Computed values

crystal & space group & case & experiment & functional & result \\
\hline
Au2PdSn3 & P-3m1 & Zn substituting for Pd, 16.7% Zn & - & DFT-PBEsol & lattice constant a 4.243 Å; lattice constant c 16.59 Å; mean distance from the doped site to its 8 nearest neighbours 2.776 Å; change in volume per atom 0.753 % \\
rhombohedral GeSb$_2$S$_2$Te$_2$ & R3m, No. 160 & - & - & rev-vdW-DF2 & lattice constant a 4.090 Å; lattice constant c 39.05 Å; density 5.596 g/cm³; mean distance to the nearest neighbour 2.841 Å; mean spacing of the layers 13.02 Å \\
orthorhombic CoNiRu & Imm2, No. 44 & - & - & DFT-PBEsol & lattice constant a 2.553 Å; lattice constant b 3.529 Å; lattice constant c 7.471 Å; density 10.79 g/cm³; mean distance to the nearest neighbour 2.478 Å; shortest distance between two atoms 2.476 Å \\
hexagonal Y$_2$O$_3$ & P$\bar{3}$m1, No. 164 & - & Y2O3 (cubic, Mn2O3 type, Ia-3): density 5.01 g/cm³ (X-ray cell dimensions) & DFT-PBEsol & lattice constant a 3.637 Å; lattice constant c 5.783 Å; density 5.660 g/cm³; mean distance to the nearest neighbour 2.257 Å; shortest distance between two atoms 2.185 Å \\
monoclinic ordered Mg$_{0.8}$Zn$_{0.2}$O & C2/m, No. 12 & Li incorporated on the Mg sublattice (Li$_\text{Mg}$) (site 1 of 2), 25% Li doping & - & DFT-PBEsol & lattice constant a 9.866 Å; lattice constant b 2.970 Å; lattice constant c 7.269 Å; mean distance from the doped site to its 6 nearest neighbours 2.151 Å; change in volume per atom -1.800 % \\
orthorhombic ordered Ge$_{0.3}$Si$_{0.7}$ & Imm2, No. 44 & As incorporated on the Ge sublattice (As$_\text{Ge}$) (site 1 of 3), 16.7% As doping & - & DFT-PBEsol & lattice constant a 3.891 Å; lattice constant b 3.889 Å; lattice constant c 27.33 Å; mean distance from the doped site to its 4 nearest neighbours 2.447 Å; change in volume per atom -0.418 % \\
hexagonal VNbSe$_4$ & P$\bar{6}$m2, No. 187 & - & - & PBE+D3(BJ) & lattice constant a 3.370 Å; lattice constant c 11.99 Å \\
monoclinic W$_2$MoS$_3$Se$_3$ & Cm, No. 8 & - & - & PBE+D3(BJ) & lattice constant a 12.59 Å; lattice constant b 3.221 Å; lattice constant c 9.701 Å; density 7.898 g/cm³; mean distance to the nearest neighbour 2.444 Å; β of the conventional cell 121.6 ° \\